DFT results

Formula	Space group	System	Theory	Result
Fe3Ni	R-3m	(0001) surface, 5.7 Å film	PBEsol+SOC	net magnetic moment 2.25 μB per atom
Nb4CrN5(100) slab	I4/m	thickness t = 10.3 Å	DFT-HSE06	net magnetic moment 0.26 μB per atom
niobium gallium carbide MAX phase	-	Sn_Ga, 1 out of 8	r²SCAN+SOC	density of states within about 0.4 eV of the Fermi level 0.400 states/eV per atom
Ru2BiO6	P-31m	-	mBEEF	density of states within about 0.2 eV of the Fermi level 0.836 states/eV per atom